Compound  Space group  Method  Remark  Density of states within about 0.2 eV of the Fermi level [states/eV per atom]  Spin polarisation near the Fermi level [%]  Largest spin moment on one atom [μB]
CrAuPd6  P4/mmm  AM05  not the ground state  1.450  40.27  2.598
UNiSb2  P4/nmm  r2SCAN meta-GGA  not the ground state  0.713  35.46  2.336